rhombohedral dysprosium gallium arsenide (Dy₂Ga₂As) (No. 166) / PET-OMat, Reuss's bound at 300 K (on a structure that the potential relaxed and DFT didn't) / Reuss bulk modulus at 300 K by a learned potential 68 GPa